Calculated properties

Compound, System, Theory, Remark, log10 of the bimolecular rate constant in cm³/(molecule·s) at 100 °C (high-pressure limit), log10 of the bimolecular rate constant in cm³/(molecule·s) at 200 °C (high-pressure limit), log10 of the bimolecular rate constant in cm³/(molecule·s) at 300 °C (high-pressure limit), log10 of the bimolecular rate constant in cm³/(molecule·s) at 400 °C (high-pressure limit)
oxidative insertion of Ru(dmbd)(CO)₂ into NH₃ affording RuH(dmbd)(NH₂)(CO)₂ in the gas phase, "dmbd: 2,3-dimethylbutadiene", transition-state theory with Eckart tunneling on PW6B95-D3(BJ)//ωB97X-D3(BJ), the same calculation in ωB97M-V missed its lab check on rates; may be far slower at low pressure, -26.7, -24.0, -22.2, -20.9
exchange reaction TiI₄(g) + SiH(CH₃)₃(g) → TiHI₃(g) + SiI(CH₃)₃(g), -, transition-state theory with Eckart tunneling on ωB97M-V//ωB97X-D3(BJ), not checked against measurements, -27.2, -24.5, -22.8, -21.6
gas-phase ligand exchange Ru(dmpd)2 + AlH3 → RuH(dmpd) + AlH2(dmpd), "dmpd: 2,4-dimethylpentadienyl", transition-state theory with Eckart tunneling on ωB97M-V//ωB97X-D3(BJ), "not checked against measurements; in ωB97M-V at 300 °C it's limited by the products' separation, so only an upper bound; one step's saddle wasn't found in DFT", -30.2, -25.0, -21.6, -19.2
the gas-phase reaction H2O + cyclo[OSiH2OSiH2] → HOSiH2OSiH2OH, second reactant: a molecular model of a siloxane ring of two Si; surface modeled: silica, transition-state theory with Eckart tunneling on PW6B95-D3(BJ)//ωB97X-D3(BJ), not checked against measurements, -19.7, -18.3, -17.3, -16.6
abstraction reaction MoO₂Br₂ + H → MoO₂Br + HBr in the gas phase, -, transition-state theory with Eckart tunneling on PBE0-D3(BJ)//ωB97X-D3(BJ), not checked against measurements; a far lower saddle may exist; another path may be far faster, -13.9, -13.2, -12.8, -12.4
exchange reaction AlCl₃(g) + SiH(CH₃)₃(g) → AlHCl₂(g) + SiCl(CH₃)₃(g), -, transition-state theory with Eckart tunneling on ωB97M-V//ωB97X-D3(BJ), not checked against measurements, -20.2, -19.0, -18.2, -17.6
gas-phase reaction MoOF4 + Si(OCH3)(OSiH3)3 → MoO(OSi(OSiH3)3)F3 + CH3F, second reactant: a molecular model of a methoxy group; surface modeled: silica, transition-state theory with Eckart tunneling on ωB97M-V//ωB97X-D3(BJ), not checked against measurements, -42.5, -36.8, -33.1, -30.4
oxidative addition (OA) of gaseous SiH₂Cl₂ to gaseous Rh(acac)(CO) giving gaseous Rh(SiH₂Cl)(acac)Cl(CO), acac: acetylacetonate, transition-state theory with Eckart tunneling on r2SCAN-D4//ωB97X-D3(BJ), "the same calculation in ωB97M-V missed its lab check on rates; in ωB97M-V at 300 °C it's limited by collisions, so only an upper bound; overstated, as the saddle lies below the reactants; may be far slower at low pressure", -9.6, -9.5, -9.5, -9.5